According to DFT (PBEsol), Te2V2O9 in Fdd2 has a CBM effective mass of 8.60 m_e.

According to DFT-LDA, Hf2GeSiO8 in C2/m has a formation energy of -3.17 eV per atom.

According to r2SCAN meta-GGA, ordered Ga0.5Al0.5N in Pm, no. 6 has a total energy with respect to the Pmn21 structure of -0.17 meV per atom.

At the DFT (PBE) level, Ba3CdF8 in Pm-3m, no. 221 shows a G_H of 12.09 GPa, a VRH Young's modulus of 34.04 GPa, a C11 of 101.2 GPa, a C12 of 42.07 GPa and a C44 of 5.97 GPa.

At the DFT (PBE) level, Sn5S2SeTe2 in I4mm, no. 107 (in the unit cell of Pb5S2SeTe2) shows an average nearest-neighbour interatomic distance of 2.847 angstrom and an avg. 1NN shell distance (Sn site) of 3.130 angstrom.

According to DFT-LDA, Fe4Co5Pt in Cmmm (-1% uniaxial strain along [001]) has a net spin moment of 1.91 μ_B/atom.

At the PET-OMAD-S (machine-learned potential) level, niobium arsenide in I4_1md, no. 109 (in the unit cell of NbP) shows a lowest optical phonon frequency at Γ (imaginary shown as negative) of 159.0 1/cm.

At the DFT-LDA level, zincblende Sn0.5Ge0.5 (at a pressure of 1 GPa) shows an average volume per atom of 26.8 Å3/atom.